Calculated properties

We ran DFT-r2SCAN on YZnSi (P6₃/mmc) and found that its magnetic moment is 0.0 μB per atom. We ran r²SCANh on Ti2PoO6 (Pnma) and found that its magnetic moment is 0.0 μB per atom. We ran DFT-r2SCAN on BeAlB (F-43m) and found that its magnetic moment is 0.0 μB per atom. When Be₅Si₂N₆ (Pmm2) is calculated with DFT-r2SCAN, the magnetic moment is 0.0 μB per atom. When AgIn₂AsS₂ (P4̄m2) is calculated with DFT-r2SCAN, the magnetic moment is 0.0 μB per atom. When CaMnGe (Pnma) is calculated with DFT-r2SCAN, the magnetic moment is 0.0 μB per atom. When LiBiO₂ (C2/c) is calculated with r²SCANh, the magnetic moment is 0.0 μB per atom. When AlTa₃N₄ (Pm3̄m) is calculated with DFT-r2SCAN, the magnetic moment is 0.0 μB per atom.